DFT results

Crystal  Symmetry  Case  Method  Remark  Result
NaPbB₅O₉  P2₁/c  Tl_Pb defect, under the most favorable growth conditions for the defect  r²SCAN with HSE06 band edges  -  E_form at the VBM (q = +1) -0.53 eV; E_form at the VBM (q = 0) 1.18 eV; E_form at the VBM (q = -1) 3.13 eV
luzonite-type In₃GaAs₄  P4̄3m  Ga_In defect, under the most favorable growth conditions for the defect  r²SCAN+rVV10 with HSE06 band edges  -  E_form at the VBM (q = 0) 0.07 eV
AgZn₂GaO₄  I4̄2m  Ag_Zn defect, in equilibrium with the host's decomposition products  r²SCAN with HSE06 band edges  -  E_form at the VBM (q = +1) 0.91 eV; E_form at the VBM (q = 0) 0.81 eV; E_form at the VBM (q = -1) 2.08 eV
chalcopyrite zinc tin diphosphide  -  V_Zn defect, under the most favorable growth conditions for the defect  r²SCAN with HSE06 band edges  further charges may be stable  E_form at the VBM (q = +2) 1.44 eV; E_form at the VBM (q = +1) 1.65 eV; E_form at the VBM (q = 0) 2.17 eV; E_form at the VBM (q = -1) 3.21 eV; E_form at the VBM (q = -2) 3.50 eV